gaseous Pt(OH)(acac)⁺, doublet, cation of: (acetylacetonato)(hydroxo)platinum by ωB97X-D3(BJ) -> shortest central atom–ligand distance d(Pt–O) 1.854 Å, longest center-to-ligand Pt–O distance 1.929 Å, O-Pt-O bond angle (min.) 93 degrees, ∠(O–Pt–O)_max 171 degrees